Simulation summary

| formula | theory | transition-state N–O bond length for the bond being broken [Å] | modulus of the imaginary harmonic frequency of the transition structure on a rigid slab [cm^-1] | q_ads(TS), net Bader charge [e] | zero-point vibrational energy correction to the forward reaction barrier [eV] |
|---|---|---|---|---|---|
| the reaction NO* → N* + O* on Ir(100) | rev-vdW-DF2 | 1.64 | 398 | -1.02 | -0.05 |